First-principles data

According to HSE06 hybrid DFT, Bi incorporated on the Ga sublattice in ordered Ga<sub>0.125</sub>Al<sub>0.875</sub>N [Cm, no. 8] (alloy with ordered site occupancies) (remark: a charge may not be stable) has a minimum stable charge state of -2 e.
At the r2SCAN+rVV10 level, one CO molecule in PSG with a 1:8 P:Si atomic ratio (modeled as Si<sub>32</sub>P<sub>4</sub>O<sub>74</sub>) (saddle-point configuration at the limiting constriction of one cell, centered 2.21 Å from the nearest atom of the unperturbed glass matrix, minimum contact distance 2.53 Å (O to O)) (remark: the glass is a bond-switching model) shows a total Bader charge of the molecule of -0.01 e, a length of the intramolecular bond (r<sub>intra</sub>) of 1.137 Å, a largest single-atom displacement of the glass network of 0.44 Å and a strain energy E<sub>strain</sub> of the host glass of 0.33 eV.
At the r2SCAN+rVV10 level, baddeleyite-type TiO2 with 6 Hf for Ti in 8 formula units (single quasirandom supercell with P1 symmetry at zero stress) (remark: not checked against measurements; the baddeleyite-type cell's phonons weren't tested) shows a smallest of the lattice parameters a, b and c of 5.019 Å, an intermediate unit-cell dimension of 5.114 Å, a max(a, b, c) of 5.193 Å, a volume per formula unit of 32.88 Å³ and a greatest distance of any atom from its ideal site of 0.16 Å.
According to HSE06 hybrid DFT, Sb on Sn's site beside a vacancy of S in free-standing monolayer 1T-SnS2 has a q at E<sub>F</sub> = E<sub>VBM</sub> + E<sub>g</sub>/2 of 1 e, a q<sub>max</sub> (stable charge states) of 1 e and a lowest stable charge state of -1 e.
According to ωB97M-V without VV10//ωB97X-D3(BJ), gaseous mmp (name: 1-methoxy-2-methyl-2-propoxyl radical) (remark: not checked against measurements) has a mean static electronic polarisability of 11.2 Å³.
According to r2SCAN meta-GGA, antipolar orthorhombic (Pbca) Hf0.5Zr0.5O2 with Sm on 6.25% of the cation sites and compensating vacancies on 1.56% of the O sites (stress-free, one quasi-random Hf15Zr15Sm2O63 cell) (remark: not checked against measurements; 4f levels left out) has a theoretical band gap E<sub>g</sub> (counting any defect levels) of 4.02 eV.
According to one-shot HSE06 on r2SCAN+rVV10 orbitals and geometries, a free-standing (101) slab of polar orthorhombic (Pca21) HfO<sub>2</sub> with 8 cation layers (polar axis c, with 1 × (O²⁻ added on the positive face and O²⁻ taken off on the negative face) per 36 Å² cell) (remark: not checked against measurements; the k-mesh can miss a band edge) has an IP of the P+ surface of 7.23 eV, an ionization energy (IE) at the face with negative polarization charge of 5.91 eV, an E<sub>vac</sub> − E<sub>CBM</sub> at the positive polar face of 2.67 eV, an EA (negative polar face) of 1.35 eV and a theoretical band gap E<sub>g</sub> (counting any surface states) of 4.56 eV.
According to HSE06 hybrid DFT, interstitial F in an amorphous SiO<sub>2</sub> stack with Ru(0001) electrodes on both sides and 1.1 extra O per nm² (at a depth of 3.5 Å into the electrode from interface 2, 10.5×10¹³ cm⁻²) (remark: one site in one model; run without spin; not checked against measurements) has a defect formation energy at the electrode Fermi level, referenced to F<sub>2</sub> molecules of 2.92 eV.
At the r2SCAN+rVV10 level, one Sc atom on free-standing pristine monolayer 1H-WSe2 (remark: this method missed its lab check) shows an E<sub>bind</sub> at the most favourable binding site, free-atom reference, positive when bound of 1.58 eV, a transition-state energy relative to the isolated atom, for passage through the sheet of 0.00 eV, a lowest-energy-site energy with respect to bulk scandium of 2.62 eV and an energy at the through-sheet saddle point with respect to bulk scandium of 4.19 eV.
According to HSE06-D3//r2SCAN+rVV10, octafluorocyclobutane adsorbed on Si(110), with one H on each top Si atom (non-dissociative adsorption, θ = 0.80 nm⁻²) (remark: not checked against measurements) has an energy of adsorption, negative when adsorption is favorable of -0.23 eV.
At the r2SCAN with semicore states level, an In atom (bonded to 6 O at 2.03 to 2.41 Å) in amorphous In-Ga oxide (In:Ga = 1:1) (defect-free, quenched sample 4) (remark: such values missed their lab check, which had only other elements; a learned potential made the glass) shows a C_Q (e²qQ/h) of ¹¹⁵In of -410 MHz.
At the r2SCAN meta-GGA level, theta-copper dialuminide (remark: not checked against measurements) shows an a-axis Drude plasma energy squared of 72.5 eV² and a squared Drude plasma frequency (ħω_p)² along c of 82.8 eV².
At the ωB97M-V//PBE0-D3(BJ) level, the gas-phase reaction Co(iPr-amd)2 + HF → CoF(iPr-amd) + HiPr-amd (iPr-amd: N,N'-diisopropylacetamidinato) (remark: not checked against measurements) shows an enthalpy change of the reaction at 298 K of 25.9 kJ/mol, a ΔG<sub>rxn</sub> at 298 K and 1 bar of 6 kJ/mol, a ΔG<sub>rxn</sub> at 500 K and 1 bar of -9 kJ/mol and a ΔG<sub>rxn</sub> at 700 K and 1 bar of -24 kJ/mol.
At the r2SCAN+rVV10 level, Ru at an interstitial site in alpha-arsenic triselenide (remark: the spin is unsure; a lower state may be missing) shows a number of unpaired electrons in the +2 charge state of 0.0, a number of unpaired electrons in the +1 charge state of 1, a number of unpaired electrons in the 0 charge state of 0.0, a number of unpaired electrons in the -1 charge state of 1, a number of unpaired electrons in the -2 charge state of 0.0 and a m<sub>loc</sub>(Ru), q = +1, PAW-sphere projection of 0.55 μB.
According to r2SCAN+rVV10, the band of the bend of OH bonded to two Al (the 2nd highest in wavenumber of 4 such; 2 modes per cell) at the reacting site before the step O-H* + O-MoF5* → (O)2MoF4* + HF (earlier: MoF6 binds at O-H and loses F as HF) on (0001)-oriented α-Al<sub>2</sub>O<sub>3</sub> with a hydroxylated surface (15.3 bridging OH sites/nm²) (slab model with a cell area of 1.4 nm²) (remark: such values missed their lab check in r2SCAN+rVV10) has a harmonic vibrational frequency of the band's lowest mode of 858 cm^-1, a highest harmonic frequency in the band of 870 cm^-1, an ω<sub>harm</sub> for an E-field along the surface normal of 861 cm^-1 and a harmonic wavenumber for an electric field parallel to the surface of 867 cm^-1.
According to r2SCAN+rVV10, one H2O molecule in a-InGaZnO<sub>4</sub> (solute at rest in its lowest-energy site in one amorphous cell, centred 2.01 Å from the nearest atom of the solute-free host, minimum solute–host separation r(H–O) = 1.46 Å) (remark: a learned potential made the glass; for the intact gas, which may also react with the glass) has a 7th highest harmonic vibrational wavenumber of the guest in the rigid glass of 500 cm^-1, a 8th highest harmonic vibrational wavenumber of the guest in the rigid glass of 410 cm^-1 and a 9th highest harmonic vibrational wavenumber of the guest in the rigid glass of 240 cm^-1.